{"formula": "first intermediate (INT1) of the SiH₂(OH)-GeH₃ + HF₂⁻ reaction in water (Si–Ge bond cleavage, cluster model of SiGe)", "case": "3 further explicit waters, etchant at 1 mol/L, associative path; at this point: adduct", "xc": "B3LYP-D4/C-PCM", "Si-Ge distance (bond to the leaving group) [Å]": 2.403, "Si-F distance (new bond) [Å]": 1.805, "angle between the new bond and the bond to the leaving group [degrees]": 90}
{"formula": "amorphous SiO2 with 4.1 OH per nm²", "case": "reaction O-H* + O-SiPh(OMe)2* → (O)2SiPh(OMe)* + MeOH (later ligand exchange; following O-H* + SiPh(OMe)3 → O-SiPh(OMe)2* + MeOH; the grafted Si is bonded to one O of the surface), 1.45 nm² cell", "xc": "transition-state theory on RPBE//r²SCAN+rVV10", "remark": "r2SCAN+rVV10 missed its lab check on barriers; a lower path may exist; may be largely strain; one patch of a glass that a learned potential made", "log10 of the rate constant of crossing the barrier in s⁻¹ (100 °C)": -11.3, "log10 of the rate constant of crossing the barrier in s⁻¹ (200 °C)": -6.4, "log10 of the rate constant of crossing the barrier in s⁻¹ (300 °C)": -3.1, "log10 of the rate constant of crossing the barrier in s⁻¹ (400 °C)": -0.9}
{"formula": "amorphous indium-gallium oxide (1:1 In:Ga)", "case": "Ga atom (neighbours O at 1.84, 2.00, 2.00 and 2.05 Å; H at 1.64 Å; nearest metal In at 3.29 Å; 1.64 Å from the defect) at an O vacancy holding one H (charge -1; as H on metal; the missing O was bonded to 1 In and 2 Ga; nearest metals In at 1.5 Å, Ga at 1.7 Å, Ga at 2.7 Å, Ga at 3.5 Å and In at 3.7 Å)", "xc": "r²SCAN", "remark": "such values missed their lab check; a learned potential made the glass; metals trap two of the electrons, and in HSE06 such forms are almost never as stable as charge +1", "quadrupole coupling C_Q of ⁷¹Ga [MHz]": 13.3, "field-gradient asymmetry η": 0.75}
{"formula": "amorphous InGaZnO4 of low density (4.75 g/cm³)", "case": "In atom (neighbours O at 2.03, 2.12 and 2.16 Å; H at 1.71 Å; nearest metal Zn at 3.03 Å; 1.71 Å from the defect) at an O vacancy holding two H (charge +2; as one H on metal and a hydroxyl; the missing O was bonded to 2 In and 1 Zn; nearest metals In at 2.0 Å, Zn at 2.5 Å, Zn at 2.8 Å, Zn at 3.7 Å and Ga at 4.0 Å)", "xc": "LAK ΔSCF on r²SCAN geometries", "remark": "not checked against measurements; a learned potential made the glass; includes a lasting rearrangement of the glass; without the cell's charged background, about 0.2 eV higher per unit of positive charge", "core-level In 3d binding-energy shift (relative to its element's mean in the defect-free film) [eV]": 0.21}